First-principles data

(110) CuGaTeS surface in #9, Cu termination above Te and, on the other side, Te termination above Ga
functional: DFT (r2SCAN)
average surface formation energy: 0.43 J/m²
mean tensile surface stress τ (in-plane average): 0.6 N/m

(001) BaRh₂GeP surface in #107, half a plane of Ba termination above P and, on the other side, half a plane of Ba termination above Ge
functional: DFT (r2SCAN)
average surface formation energy: 0.72 J/m²
mean tensile surface stress τ (in-plane average): 0.6 N/m

TmRhGe in Pnma, (100) surface, ending in 2 Tm over Rh and, on the other side, ending in Rh over Ge
functional: DFT (r2SCAN)
average surface formation energy: 1.71 J/m²
mean tensile surface stress τ (in-plane average): 1.8 N/m

(100) Ca₄MgAu surface in #216, 2 Mg termination above Ca and, on the other side, 2 Au termination above 2 Ca
functional: DFT (r2SCAN)
average surface formation energy: 0.64 J/m²
mean tensile surface stress τ (in-plane average): 0.0 N/m

(001) Zr₂Ni₂InSb surface in #122, 2 Ni termination above Zr₂InSb and, on the other side, Zr₂InSb termination above 2 Ni
functional: DFT (r2SCAN)
average surface formation energy: 1.94 J/m²
mean tensile surface stress τ (in-plane average): 1.3 N/m

CrCoPt2 in P4/mmm, (001) surface, ending in 2 Pt over CrCo and, on the other side, ending in CrCo over 2 Pt
functional: DFT (r2SCAN)
average surface formation energy: 2.21 J/m²
mean tensile surface stress τ (in-plane average): 1.1 N/m

(110) θ-CuAl₂ surface, 2 Al termination above Al and, on the other side, Al termination above 2 Cu
functional: DFT (r2SCAN)
average surface formation energy: 1.17 J/m²
mean tensile surface stress τ (in-plane average): 0.9 N/m

(001) Cu₈O₇ surface in #8, O termination above O and Cu and, on the other side, O termination above 4 Cu
functional: DFT (r2SCAN)
average surface formation energy: 0.91 J/m²
mean tensile surface stress τ (in-plane average): 1.7 N/m

La2Ni4GaP3 in P-4m2, (001) surface, ending in La over P and, on the other side, ending in Ni over GaP
functional: DFT (r2SCAN)
average surface formation energy: 1.53 J/m²
mean tensile surface stress τ (in-plane average): 0.9 N/m

(001) ordered Sr₀.₀₅Ca₀.₉₅ surface in #123, 2 Ca termination above 2 Ca, 2 Ca, 2 Ca, 2 Ca, 2 Ca, 2 Ca, 2 Ca and 2 Ca and, on the other side, SrCa termination above 2 Ca
functional: DFT (r2SCAN)
average surface formation energy: 0.46 J/m²
mean tensile surface stress τ (in-plane average): 0.2 N/m

(001) Fe₅Ni₃ surface in #65, Fe₂Ni₂ termination above Fe₃Ni and, on the other side, Fe₃Ni termination above Fe₂Ni₂
functional: DFT (r2SCAN)
average surface formation energy: 2.38 J/m²
mean tensile surface stress τ (in-plane average): 2.4 N/m

(10-11) Y₃Ru₄Al₁₂ surface in #194, Al (out of 4 Al) termination above 2 Al, Al, YAl, 2 Al, 4 Ru, 2 Al, YAl, Al, 2 Al, 4 Al and Al and, on the other side, 3 Al (out of 4 Al) termination above Al
functional: DFT (r2SCAN)
average surface formation energy: 1.83 J/m²
mean tensile surface stress τ (in-plane average): 1.3 N/m